| Compound | System | Method | Remark | Result |
|---|---|---|---|---|
| amorphous 2:1:2 indium-gallium-zinc oxide | O atom (bonded to 2 In and 1 Zn; to 2 In, 1 Ga and 1 Zn without the defect; 3.11 Å from the defect) at interstitial H (charge -1; as H on metal; nearest metals Ga at 1.6 Å, Ga at 1.9 Å, Zn at 3.1 Å, In at 3.1 Å and Ga at 3.4 Å) | HSE06 on r2SCAN geometries | such values missed their lab check; a learned potential made the glass; usually not the lowest form at this charge; includes a lasting rearrangement of the glass | electric quadrupole coupling constant C_Q of the O-17 nucleus 5.03 MHz |
| amorphous 1:4:1 indium-gallium-zinc oxide | O atom (bonded to 3 Ga; to 4 Ga without the defect; 3.64 Å from the defect) at an O vacancy (charge +2; the missing O was bonded to 2 Ga and 1 Zn; nearest metals Ga at 1.6 Å, Ga at 2.4 Å, Zn at 2.7 Å, Ga at 3.0 Å and Ga at 3.5 Å) | DFT-r2SCAN | such values missed their lab check; a learned potential made the glass; includes a lasting rearrangement of the glass | electric quadrupole coupling constant C_Q of the O-17 nucleus 6.05 MHz; EFG asymmetry parameter η 0.12 |
| low-density a-InGaZnO4 (ρ = 4.75 g/cm³) | O atom (bonded to 3 In; 3.33 Å from the defect) at an O vacancy holding one H (charge -1; as H on metal; the missing O was bonded to 2 In, 1 Ga and 1 Zn; nearest metals In at 1.7 Å, Ga at 2.0 Å, In at 2.4 Å, Zn at 2.7 Å and Zn at 3.4 Å) | DFT-r2SCAN | such values missed their lab check; a learned potential made the glass; it may ionize in a larger cell; metals trap two of the electrons, and in HSE06 such forms are almost never as stable as charge +1 | electric quadrupole coupling constant C_Q of the O-17 nucleus 5.47 MHz; EFG asymmetry parameter η 0.64 |
| am-Ga2O3 | O atom (bonded to 3 Ga; 3.89 Å from the defect) at an O vacancy holding two H (charge +2; as one H on metal and a hydroxyl; the missing O was bonded to 3 Ga; nearest metals Ga at 1.7 Å, Ga at 2.1 Å, Ga at 2.9 Å, Ga at 3.3 Å and Ga at 3.4 Å) | LAK on r2SCAN geometries | such values missed their lab check; a learned potential made the glass | electric quadrupole coupling constant C_Q of the O-17 nucleus 5.04 MHz |